DFT results

Crystal, Symmetry, Case, Method, Theoretical band gap [eV]
tetragonal Ni4Pt4Mn, I4/mmm, -, r2SCAN, 0.0
monoclinic C5H5ClIN, P2_1/m, under uniaxial strain of -2.25% in the [001] direction, r2SCANh, 3.0